LAK on r²SCAN geometries gives an O atom (bonded to 3 In and 1 Ga; 3.99 Å from the defect) at interstitial H (charge +1; as a hydroxyl; nearest metals Ga at 2.4 Å, In at 2.6 Å, In at 2.7 Å, In at 3.4 Å and In at 3.6 Å) in non-crystalline In-Ga oxide of metal composition In:Ga = 3:1 (remark: such values missed their lab check; a learned potential made the glass) a ¹⁷O quadrupolar coupling constant C_Q of 2.15 MHz. harmonic transition-state theory on optB88-vdW//rev-vdW-DF2 predicts that the reaction Ir(EtCp)(chd)* → Ir(cyclo[CH2CHCHCHCHCH])(EtCp)* + H* on Ir(111) (chd: 1,3-cyclohexadiene) (remark: the same calculation in rev-vdW-DF2 missed its lab check on barriers; an adsorbate's ring lies on the surface, and has nearly left its metal) has a log10 of the reverse rate coefficient in s⁻¹ per surface site at 300 °C, for unit coverages of the reacting species of -12.5. HSE06 on r²SCAN geometries gives an O atom (bonded to 3 Ga; 3.14 Å from the defect) at an O vacancy holding two H (charge 0; as two H on metals; the missing O was bonded to 3 Ga; nearest metals Ga at 1.6 Å, Ga at 2.1 Å, Ga at 2.4 Å, In at 3.3 Å and Ga at 3.4 Å) in amorphous In-Ga oxide (In:Ga = 1:1) (remark: such values missed their lab check; a learned potential made the glass; includes a lasting rearrangement of the glass) a ¹⁷O quadrupolar coupling constant C_Q of 5.35 MHz. RPBE + harmonic transition-state theory on rescaled r²SCAN geometries and vibrations gives interstitial nitrogen (N_i) diffusion in tungsten semicarbide (W2C) in P-31m (kick-out configuration with N in place of C at the energy minimum, transport in the fastest direction, lying within the (001) plane) (remark: not checked against measurements; the lowest interstitial has a host atom off its site, which may take a high barrier to reach; in the undisturbed crystal it would dissolve less, bind to vacancies more strongly and perhaps move faster; one saddle of the network is mostly a move of host atoms, with an assumed prefactor; most of the impurity would be trapped at vacancies, so a measured diffusivity would be lower; reaching this path from the most stable site may cost more) a log₁₀[D(100 °C)/(m² s⁻¹)] of -20.4, a log₁₀[D(400 °C)/(m² s⁻¹)] of -14.5, a log₁₀[D(800 °C)/(m² s⁻¹)] of -11.9, an apparent activation energy of the diffusion coefficient at 400 °C of 0.96 eV and a log10 D0 (D0 in m²/s, T = 400 °C) of -7.4. binary-encounter-Bethe (BEB) theory on G0W0 levels//ωB97X-D3(BJ) predicts that gaseous RuI(CO)3 (name: tricarbonyliodoruthenium) (remark: not checked against measurements) has a peak total electron-impact ionisation cross-section of 20.1 Å² and an electron energy at the peak of the ionisation cross section of 74 eV. DD-PBE0 on HSE06 geometries gives fluorine at the oxygen position neighboring calcium at the aluminum position in sapphire (aluminium oxide) (charge +2, spin 1, about C1 symmetry, nucleus: Al with 6 O at 1.80 to 2.13 Å, 6.47 Å from the atom with the most spin) a ²⁷Al quadrupolar coupling constant of -6.69 MHz and a local spin population from Voronoi analysis of -0.008 electrons. r²SCAN gives zinc blende Al0.67Sc0.33N with Mg on 4.17% of the cation sites and Hf on 4.17% of the cation sites (stress-free, one quasi-random Al28Sc16Hf2Mg2N48 cell) (remark: not checked against measurements) a ΔE relative to wurtzite of 119.6 meV per formula unit. RPBE at r²SCAN's lattice gives hydrogen at an interstitial site in zinc-blende gallium(III) phosphide (charge +1, C3v symmetry, local vibrational mode: the highest of 4, mainly a stretch of P-H) (remark: rough, as the stretch pulls hard on its neighbours) a harmonic vibrational frequency (64-site supercell, single k-point) of 2369 cm-1. r²SCAN on r²SCAN+rVV10 geometries gives the reaction Si-O + H2S → Si-SH + H-O of one molecule with one Si-O bond in borophosphosilicate glass (Si28B6P4O75, B:P:Si = 3:2:14) (for a single site chosen for its low-energy transition state, bond length 1.66 Å, the Si under attack bound to 4 O and the departing O to 1 P and 1 Si at 123° to that bond) (remark: not checked against measurements; the glass is a bond-switching model; other bonds change too; includes a lasting rearrangement of the glass) a relative energy ΔE of the reactant complex (free gas + empty glass = 0) of 0.11 eV. G0W0@ωB97X-D3(BJ)//ωB97X-D3(BJ) predicts that gaseous GaH3(thf) (name: trihydrido(tetrahydrofuran)gallium) has an ionisation energy of occupied level 1, counted from the highest, degenerate levels grouped of 10.1 eV. r²SCAN with HSE06 band edges predicts that niobium at the boron position in c-boron arsenide has a zero-phonon line for electron capture in charge state +1 of 1.11 eV. optB88-vdW on rev-vdW-DF2 geometries gives an ordered monolayer of the thiol C12H26S (R-SH → RS* + ½ H2, R = dodecyl) on bare WC(0001), ending in W (surface density 4.55 molecules per nm², 1 in each cell) (remark: not checked against measurements) a grafting energy per molecule from the vapour onto the ungrafted surface (favourable when negative) of -3.76 eV. GGA-PBEsol gives N atoms randomly occupying interstitial sites in zirconium disilicide (ZrSi2) in Cmcm (concentration of 5.9 per 100 host sites) (remark: the interstitials may not be on their most stable site) a minimum N–N nearest-neighbor distance of 3.64 Å, a d_min(N–Zr) of 2.12 Å, a d_min(N–Si) of 1.74 Å, a minimum Zr–Zr nearest-neighbor distance of 3.38 Å, a d_min(Zr–Si) of 2.60 Å and a minimum Si–Si nearest-neighbor distance of 2.36 Å. harmonic transition-state theory on RPBE//rev-vdW-DF2 gives the reaction Mo((CH3)3CN)2Cl2* → Mo((CH3)3CN)Cl2* + (CH3)3CN* on Mo(110) precovered with 6.8 Cl per nm² (1.75 nm² cell) (remark: may be too fast, as any rise to the separated fragments isn't counted) a decadic logarithm of the reactive sticking coefficient at 300 °C in the absence of blocking by the layer of -34.0. LDA predicts that Sn-substituted Pca2₁ HfO2, 6.25% of cation sites (film orientation (111), biaxial strain +2%, one Hf30Sn2O64 SQS, switching path: uniform, polar ↔ spacer layer swap) (remark: not checked against measurements) has a ΔEsw (switching barrier) of 80.3 meV per formula unit, a reaction energy of polarization switching, E_final − E_initial, without dopant rearrangement of 0.0 meV per formula unit and a c-axis spontaneous polarization, half the polarization change on switching of 49.7 μC/cm². PBE0-D3(BJ)/SMD//B3LYP-D4 gives nucleophilic cleavage of the Si–O bond in Si(OH)F2-OH by aqueous F⁻ (1 M etchant, 3 more waters treated explicitly, associative channel) (remark: this method missed its lab check; the change with temperature is unreliable) a lg(k/s⁻¹) per bond from Eyring theory at 80 °C and c(etchant) = 1 mol/L of 1.6. rev-vdW-DF2 gives CH3CH2OH* → CH3CHOH* + H* on Ru(0001) precovered with 9.8 CO/nm² (in-plane cell area 1.02 nm²) (remark: the barrier may be too high, as the path starts above the reactants' lowest state) a dTS(C-H), breaking bond of 1.70 Å, a transition-state imaginary-mode wavenumber with immobile slab atoms, sign dropped of 785 cm-1, a q_Bader(ads) at the TS of 0.07 e and a ZPE difference between transition state and initial state of -0.19 eV. r²SCAN ΔSCF on r²SCAN+rVV10 geometries gives a surface Co atom (bonded to 9 Co, and to O of the adsorbate; 0.1 Å above the adsorbate-free surface's top heavy atom) beside reacted WOCl4 (split into Cl3OW (on Co) and Cl (on Co)) on clean Co(0001) (θ = 1.19 nm⁻²) (remark: its lab check passed, but had no case like this; other products may be lower; about the mean of a spin-split line) a Co 2p3/2 core-level shift with respect to the substrate line of -0.06 eV, an initial-state contribution to the Co 2p3/2 core-level shift relative to the substrate peak of -0.04 eV and a Co 2p3/2 final-state shift vs. the substrate line of -0.02 eV. r²SCAN+rVV10 predicts that vacancy-compensated Gd-doped ZrO2 in the antipolar Pbca structure, 12.5% Gd on cation sites, 3.12% V_O on O sites (in-plane lattice fixed to the polar phase's (001) plane at 0% biaxial strain, most stable orientation of this phase, one Zr28Gd4O62 special quasirandom structure) has an average Bader charge of Gd of 2.21 e, an average Bader charge of Zr of 2.68 e and an average Bader charge of O of -1.35 e. r²SCAN+rVV10 predicts that one H2O molecule in GeSe2 with an amorphous structure (site of lowest insertion energy in one supercell, nearest atom of the unperturbed glass 2.98 Å from its center, tightest contact H–Se 2.59 Å) (remark: not checked against measurements; a learned potential made the glass) has an energy of solution from the gas phase (negative if energetically favourable) of -0.51 eV and a vibrational zero-point contribution to the solution energy E_sol of 0.06 eV. LDA predicts that perovskite SrTiO3 with 1 Pb for Sr in 8 formula units (stress-free, space group R3, pseudocubic axes a ≤ b ≤ c) (remark: not checked against measurements) has a cell length a of 3.860 Å, a b of 3.860 Å, a lattice parameter c of 3.860 Å, a formula-unit volume of 57.52 Å³, an average cation–anion–cation bond angle between linked octahedra of 170.2 deg and a max. cell-angle deviation from 90° of 0.1 deg. G0W0@ωB97X-D3(BJ)//ωB97X-D3(BJ) gives gaseous TaH3 (name: tantalum trihydride) (remark: not checked against measurements) an ionisation energy of occupied level 1, counted from the highest, degenerate levels grouped of 7.7 eV, an ionisation energy of occupied level 2, counted from the highest, degenerate levels grouped of 8.3 eV, an ionisation energy of occupied level 3, counted from the highest, degenerate levels grouped of 11.0 eV, an ionisation energy of occupied level 4, counted from the highest, degenerate levels grouped of 11.1 eV and an ionisation energy of occupied level 5, counted from the highest, degenerate levels grouped of 12.6 eV. r²SCAN+rVV10 on rev-vdW-DF2 geometries predicts that an ordered monolayer of the carboxylic acid C5H10O2 (R-COOH → RCOO* + ½ H2, R = butyl) on bare ZrN(100) (remark: not checked against measurements; a small difference, which magnifies errors) has a reaction energy per additional molecule as coverage goes from 3.18 to 3.82 nm⁻² (negative if favourable) of -2.8 eV and a reaction energy per additional molecule as coverage goes from 3.82 to 4.77 nm⁻² (negative if favourable) of -3.5 eV. r²SCAN predicts that a free-standing 1.4 nm thick (11-20) film of Ni2Al3 in P-3m1 (7 atomic layers) (remark: not checked against measurements) has a per-atom excess energy E_exc vs. bulk (0 K) of 0.226 eV atom⁻¹ and an excess energy per unit nominal surface area at 0 K of 1.88 J m-2.